antipolar orthorhombic (Pbca) HfO2 with Ba on 6.25% of the cation sites and compensating vacancies on 3.12% of the O sites, clamped to the polar phase's (111) plane at -2% biaxial strain, in its own lowest orientation, one quasi-random Hf30Ba2O62 cell; r2SCAN+rVV10; average Bader charge of Ba 1.53 e; average Bader charge of Hf 2.71 e; average Bader charge of O -1.36 e
the reaction Ir(cod)Cp(g) + 33/2 O2(g) → Ir(s) + 13 CO2(g) + 3/2 H2(g) + 7 H2O(g), cod: 1,5-cyclooctadiene; ωB97M(2) with measured sublimation enthalpies (remark: the same calculation in ωB97M-V missed its lab check); enthalpy of reaction at 298 K -70.71 eV
amorphous Ga-Zn mixed oxide with a molar Ga-to-Zn ratio of 1:2, O atom (bonded to 1 Ga and 2 Zn; 2.89 Å from the defect) at an O vacancy holding two H (charge +2; as one H on metal and a hydroxyl; the missing O was bonded to 1 Ga and 3 Zn; nearest metals Zn at 1.7 Å, Zn at 2.0 Å, Zn at 2.9 Å, Ga at 3.0 Å and Zn at 3.1 Å); r2SCAN (remark: not checked against measurements; a learned potential made the glass; includes a lasting rearrangement of the glass; without the cell's charged background, about 0.2 eV higher per unit of positive charge; with the core hole its sign may differ); initial-state ΔBE(O 1s) vs. the O mean in the defect-free film -0.21 eV; O 1s binding energy shift in the initial-state approximation, relative to the same atom without the defect 0.19 eV
bare m-HfO2(001) surface, surface O atom (bonded to 2 Hf, and to Al of the adsorbate; 0.1 Å above the adsorbate-free surface's top heavy atom; O-Hf 1.98 to 2.39 Å, O-adsorbate Al 1.79 Å) beside reacted AlEt3 (split into C4H10Al (on Hf and O) and C2H5 (on Hf)), coverage 0.95 per nm²; r2SCAN on r2SCAN+rVV10 geometries (remark: the surface is metastable, as it has a lower form; other products may be lower); Q_Bader of O (ground state) -1.43 e; Bader atomic charge q(O) in the core-hole final state, hole charge counted -0.84 e
(101)-oriented alpha-cristobalite SiO2 with a silanol number of 4.9 OH/nm2 (all single silanols), reaction O-AlMe2* + AcOH → O-AlMe(OAc)* + CH4 (co-reactant's ligand exchange; following O-H* + AlMe3 → O-AlMe2* + CH4; the grafted Al is bonded to one O and one OH of the surface), 1.63 nm² cell; HSE06-D3(BJ)//r2SCAN+rVV10 (remark: r2SCAN+rVV10 missed its lab check on barriers); barrier height ΔE‡ referenced to the adsorbed reactant state 0.38 eV; transition-state energy relative to the separated reactants -0.62 eV; activation barrier for the reverse reaction, starting from the adsorbed products 1.50 eV
the gas-phase protolysis Ta(CH3)3(NH2)Cl + NH3 → Ta(CH3)3(NH2)2 + HCl; ωB97X-D3(BJ); R_Ta–Cl (reacting bond in reactant 1) 2.36 Å; Mayer bond order (MBO) of the reactive Ta–Cl bond in the first reactant 1.04; Hirshfeld charge q_Ta in reactant 1 0.71 e; separation between the H and N atoms of the second reactant's reacting bond 1.01 Å; MBO(H–N) for the reacting bond in the second reactant 1.00
In substituting on the Cu site at the (211) twin interface in the θ phase CuAl2, substituting for Cu 2.8 Å from the boundary plane, one solute atom per 0.74 nm²; r2SCAN (remark: not checked against measurements; a lower, rearranged form isn't counted); impurity segregation energy with respect to a substitutional lattice site in bulk CuAl2 (negative if bound) 0.29 eV
a-In–Ga–Zn–O with cation ratio In:Ga:Zn = 2:1:3, Zn atom (bonded to 3 O; to 4 O without the defect; 2.94 Å from the defect) at interstitial H (charge -1; as H on metal; nearest metals Zn at 1.7 Å, In at 1.9 Å, Zn at 2.9 Å, Zn at 3.4 Å and Ga at 3.5 Å); r2SCAN (remark: not checked against measurements; a learned potential made the glass; usually not the lowest form at this charge; includes a lasting rearrangement of the glass; without the cell's charged background, about 0.2 eV higher per unit of positive charge; with the core hole its sign may differ); initial-state ΔBE(Zn 1s) vs. the Zn mean in the defect-free film 0.56 eV; Zn 1s binding energy shift in the initial-state approximation, relative to the same atom without the defect 0.65 eV
c-Si, pair made of substitutional Au and substitutional Sb, charge -1, spin 1/2, about Cs symmetry, nucleus: Si with 3 Si at 2.32 to 2.37 Å and 1 Au at 2.37 Å, 2.37 Å from the atom with the most spin, mean of 2 alike; PBEsol on HSE06 geometries (remark: the isotropic part lacks core polarization); Fermi-contact hyperfine coupling a for silicon-29 -69.3 MHz; ²⁹Si dipolar hyperfine coupling T (A∥ = a_iso + 2T) -16.7 MHz
a-In–Ga–Zn–O with cation ratio In:Ga:Zn = 5:1:3, In atom (bonded to 5 O; 3.66 Å from the defect) at interstitial H (charge -1; as H on metal; nearest metals In at 1.8 Å, In at 1.9 Å, Zn at 2.7 Å, Zn at 3.4 Å and In at 3.4 Å); HSE06 on r2SCAN geometries (remark: such values missed their lab check, which had only other elements; a learned potential made the glass; usually not the lowest form at this charge; includes a lasting rearrangement of the glass); ¹¹⁵In NMR quadrupolar coupling parameter C_Q -194 MHz
the reaction TiCpCl3* → TiCl3* + (Cp)* on Al-terminated γ-TiAl(110) precovered with 7.3 Cl per nm², 1.37 nm² cell; harmonic transition-state theory on r2SCAN+rVV10//rev-vdW-DF2 (remark: the same calculation in rev-vdW-DF2 missed its lab check on clean surfaces' barriers; the surface itself rearranges; the energy of spin polarization is rev-vdW-DF2's; the layer rearranges into a lower form than its reference; the program warned about an electronic state; counts from the reactant's rearranged layer; the search may have missed a lower arrangement of the layer; may include a further rebuilding of the surface; the layer is metastable; a lower path may have been missed; only an estimate, as no saddle converged; the slab's lower magnetic state isn't used; may be too fast, as any rise to the separated fragments isn't counted); log10 of the forward rate constant in s⁻¹ at 200 °C -13.7; log10 of the forward rate constant in s⁻¹ at 300 °C -9.1; log10 of the forward rate constant in s⁻¹ at 400 °C -5.8
vacuum-separated ZrO2 (111) slab containing 6 cation layers and constructed from the monoclinic structure (space group P21/c), bare, doped with 2 Y for Zr and 1 O vacancy per 49 Å² cell, dopants in the outermost cation layer; r2SCAN on r2SCAN+rVV10 geometries (remark: not checked against measurements); solution energy relative to bixbyite Y2O3 and monoclinic ZrO2 -0.191 eV per Y; change in the vacuum level difference across the slab relative to the undoped slab (surface closer to the dopants minus surface farther away) -0.27 eV
amorphous In-Ga mixed oxide with a molar In-to-Ga ratio of 1:5, O atom (bonded to 3 Ga; 2.53 Å from the defect) at an O vacancy holding one H (charge -1; as H on metal; the missing O was bonded to 1 In and 2 Ga; nearest metals Ga at 1.3 Å, Ga at 2.0 Å, In at 2.2 Å, Ga at 3.5 Å and Ga at 3.6 Å); r2SCAN (remark: not checked against measurements; a learned potential made the glass; metals trap two of the electrons, and in HSE06 such forms are almost never as stable as charge +1; without the cell's charged background, about 0.2 eV higher per unit of positive charge; with the core hole its sign may differ); initial-state ΔBE(O 1s) vs. the O mean in the defect-free film -0.58 eV; O 1s binding energy shift in the initial-state approximation, relative to the same atom without the defect -0.23 eV
HfZrO4 (Pc), pair made of F at the O position and N at the O position, polar orthorhombic phase, Hf and Zr in alternate (001) planes, charge +1, spin 1/2, on the O site with 1 Hf and 2 Zr at a mean 2.11 Å and the O site with 2 Hf and 1 Zr at a mean 2.11 Å, about C1 symmetry, nucleus: O with 2 Zr at 2.03 to 2.14 Å and 1 Hf at 2.14 Å, 2.82 Å from the atom with the most spin; r2SCAN on HSE06 geometries (remark: this charge is never the stable one); ¹⁷O CQ 1.64 MHz; Voronoi spin population of the atom 0.024 electrons
cubic GaP, Mo at the Ga position, net spin 2 μB at charge +1 and 1 μB at charge 0; r2SCAN (remark: such energies were too low in their lab check); vertical photoluminescence energy for electron capture at charge +1 1.02 eV; vertical photoionisation energy for electron release from charge state 0 1.19 eV; vertical emission energy for recombination of a valence band hole with the defect in charge state 0 0.66 eV; vertical photoionisation energy for hole release from charge state +1 0.82 eV
amorphous In-Zn mixed oxide with a molar In-to-Zn ratio of 1:2, O atom (bonded to 2 In and 1 Zn; to 2 In and 2 Zn without the defect; 2.84 Å from the defect) at an O vacancy holding one H (charge -1; as H on metal; the missing O was bonded to 3 Zn; nearest metals Zn at 1.7 Å, Zn at 1.7 Å, Zn at 2.8 Å, Zn at 3.1 Å and In at 3.1 Å); r2SCAN (remark: such values missed their lab check; a learned potential made the glass; it may ionize in a larger cell; metals trap two of the electrons, and in HSE06 such forms are almost never as stable as charge +1; includes a lasting rearrangement of the glass); ¹⁷O QCC (C_Q) 3.61 MHz; ηQ 0.25
amorphous In-Ga-Zn oxide (In:Ga:Zn = 2:3:1), Ga atom (bonded to 4 O; 3.55 Å from the defect) at an O vacancy holding one H (charge +1; as H on metal; the missing O was bonded to 2 Ga and 1 Zn; nearest metals Ga at 1.7 Å, Zn at 2.2 Å, Ga at 2.2 Å, Zn at 2.8 Å and Ga at 3.2 Å); LAK on r2SCAN geometries (remark: such values missed their lab check; a learned potential made the glass; includes a lasting rearrangement of the glass); ⁷¹Ga quadrupole coupling constant (C_Q) 18.6 MHz
SiH4 adsorbed on Ni-terminated δ-Ni2Si(100) (axes b < a < c) precovered with 5.7 Cl per nm², 1.05 nm² cell; RPBE//rev-vdW-DF2 (remark: the same calculation in rev-vdW-DF2 missed its lab check on clean surfaces); adsorption energy (negative values indicate binding) -0.63 eV; shift in adsorption energy vs. the clean surface (positive if weaker) 0.47 eV
solid Re(C10H15)(CO)3 (C10H15 has SMILES CC1=C(C)CC(C)=C(C)[CH-]1), molecular crystal, space group P21/c, 4 formula units per primitive cell, hypothetical packing copied from the Mn analogue; rev-vdW-DF2 (remark: this method missed its lab check on differences between like compounds; this functional's sublimation energies depend on the pseudopotentials); static sublimation energy without vibrational contributions 97.9 kJ mol⁻¹; sublimation enthalpy ΔH_sub at 298 K 93.1 kJ mol⁻¹; cohesive energy of the crystal relative to unrelaxed molecules 99.9 kJ mol⁻¹; energy change on relaxing an isolated molecule from its crystal geometry -2.0 kJ mol⁻¹
6-atom Mg cluster on the Mo(110) surface, lowest form found, unreacted with the surface; PBEsol (remark: the same calculation in r2SCAN+rVV10 missed its lab check; a larger cell may hold a lower, longer shape); island binding energy per atom with respect to well-separated adatoms (> 0 if bound) 0.12 eV; dissociation energy for loss of one atom as an isolated adatom 0.20 eV; E/atom above the bulk metal -0.62 eV; per-atom atomisation energy of the adsorbed cluster into gas-phase atoms, leaving the clean slab 2.34 eV; fragmentation energy, N → 4 + 2 atoms, both fragments adsorbed 0.30 eV; fragmentation energy, N → 3 + 3 atoms, both fragments adsorbed 0.30 eV
Rh(CH2CHCH2)3 on CO-precovered Rh(211) (7.3 CO/nm²), 1.78 nm² cell; optB88-vdW//rev-vdW-DF2 (remark: the same calculation in rev-vdW-DF2 missed its lab check on clean surfaces; an adsorbed state may be short-lived); adsorption energy (negative values indicate binding) -2.50 eV
O vacancy with added NH near the interface of Al2O3 on GaN(0001), 0.8 Å into the amorphous Al2O3 from interface 1, the Ga face, (0001), of GaN against Al2O3; TASK (remark: one site in one model; shallow levels aren't counted); charge state with the lowest formation energy at every Fermi level in the GaN gap 0.00 e
Si2CN4 (Aea2), Ti on C's site; r2SCAN with HSE06 band edges (remark: less sure for a partly filled d or f shell; an unsure finite-size correction; the carriers may be the host's own; a charge may not be stable; the host's gap may be too narrow; this method missed its lab check); transition level ε(-2/-3) measured from the VBM 5.17 eV; transition level ε(-2/-3) measured down from the CBM 0.60 eV
regular Si-O bond near the interface of SiO2 on relaxed Si0.25Ge0.75(001), 0.4 Å into the Si0.25Ge0.75 from interface 1, total charge 0, reaction: Si-O + H2 → Si-H + H-O; r2SCAN (remark: one path at one site in one model; not checked against measurements); energy change from the isolated neutral site and gaseous H2 to the initial state 0.11 eV; transition-state energy relative to the isolated neutral site and gas-phase H2 2.32 eV
Ru (P6_3/mmc), (0001) cleavage through a layer of substitutional Co on Ru sites, 3.95 Co per nm² or 1 per 4 primitive cells of the plane, neutral cell, cut between atomic planes 2.13 Å apart; PBEsol on rescaled r2SCAN geometries (remark: the same calculation in r2SCAN missed its lab check; may be of another magnetic state); segregation energy per Co atom from the bulk to the relaxed fracture surface (negative for an embrittler) -0.22 eV; relative change in relaxed work of separation with respect to the pure crystal -2.3 %
free-standing SnO2 in the rutile structure (P42/mnm, (110) slab, thickness = 6 cation layers), 2×1 cell, bare, doped with 2 Ga for Sn and 1 O vacancy per 43 Å² cell, dopants in the outermost cation layer; one-shot HSE06 on r2SCAN+rVV10 orbitals and geometries (remark: not checked against measurements); solution energy (taking up β-Ga2O3 and giving off rutile SnO2) 0.237 eV per Ga
extra N atom at an interstitial site near the SiO2/Si3N4 interface, 5.6 Å into the amorphous SiO2 from interface 1, bonded to 1 O + 1 Si at charge 0, bonded to 1 O + 2 Si at charge -1, Fermi level at the VBM of amorphous Si3N4, against N2 molecules; r2SCAN (remark: one site in one model; not checked against measurements); ΔEf, charge state 0 3.86 eV; ΔEf, charge state -1 5.78 eV
baddeleyite (ZrO2), pair made of Ge at the Zr position and Nb at the Zr position, charge -2, spin 1/2, about C1 symmetry, nucleus: Zr with 7 O at 2.05 to 2.28 Å, 3.42 Å from the atom with the most spin; HSE06 (remark: hardly checked against measurements for such a metal; the isotropic part is numerically unsure by about 3 MHz; the isotropic part lacks core polarization); A(⁹¹Zr) principal value (smallest in magnitude) -10.1 MHz; intermediate-magnitude principal value of the ⁹¹Zr hyperfine tensor -11.1 MHz; ⁹¹Zr hyperfine interaction tensor eigenvalue of greatest magnitude -12.2 MHz
self-supporting (100)-cut sheet of tetragonal anatase (I41/amd) TiO2 made up of 8 layers of cations, 2×1 cell, with 3 × (O added as a peroxide) on each face per 72 Å² cell; r2SCAN+rVV10 (remark: not checked against measurements); effective coordination number (ECN) in cation layer 1 from the surface, top and bottom averaged 5.4; effective coordination number (ECN) in cation layer 2 from the surface, top and bottom averaged 6.0; effective coordination number (ECN) in cation layer 3 from the surface, top and bottom averaged 5.9; effective coordination number (ECN) in cation layer 4 from the surface, top and bottom averaged 5.9
germanium (100) surface in the 2×1 reconstruction with one hydrogen atom at each end of every dimer, etch step (*Ge)2(*GeH)Ge• + CHF3(g) → (*Ge)2(*GeH)GeF + CHF2(g) (the dangling bond taking F from CHF3), 1.28 nm² cell; transition-state theory on rev-vdW-DF2//r2SCAN+rVV10 (remark: r2SCAN+rVV10 missed its lab check on barriers; semilocal DFT tends to lower or remove radicals' barriers); log₁₀ of the barrier-crossing rate (s⁻¹ per free site) from the gas phase at 25 °C and 1 Torr -14.4; log₁₀ of the barrier-crossing rate (s⁻¹ per free site) from the gas phase at 250 °C and 1 Torr -6.7; log₁₀ of the barrier-crossing rate (s⁻¹ per free site) from the gas phase at 600 °C and 1 Torr -2.4; log10 of the rate constant in s⁻¹ for reaction from the adsorbed state at 25 °C -6.6; log10 of the rate constant in s⁻¹ for reaction from the adsorbed state at 250 °C 1.9
monoclinic Ga2O3, pair made of S at the O position and Zn at the Ga position, charge +1, on the O site with 3 Ga at 1.84 to 1.94 Å and the Ga site with 6 O at 1.94 to 2.07 Å, atom: S with 1 O at 1.71 Å, 2 Ga at 2.24 to 2.38 Å and 1 Zn at 2.65 Å, part of the defect; r2SCAN ΔSCF (remark: such values missed their lab check, which had only other elements); S 2p core-level shift with respect to S_O in the 0 charge state 2.54 eV; S 2p BE shift due to initial-state effects, relative to the S-on-O defect at q = 0 2.48 eV; final-state component of the S 2p CLS (vs. S_O with q = 0) 0.06 eV
sublimation K4(OSiMe3)4(s) → K4(OSiMe3)4(g), molecular crystal, space group F-43c, 2 formula units per primitive cell; PBE0-D4//rev-vdW-DF2 (remark: the same calculation in rev-vdW-DF2 missed its lab check on differences between like compounds); static sublimation energy without vibrational contributions 184.6 kJ mol⁻¹; sublimation enthalpy ΔH_sub at 298 K 177.5 kJ mol⁻¹; DFT-D4 dispersion term in the electronic sublimation energy 159.4 kJ mol⁻¹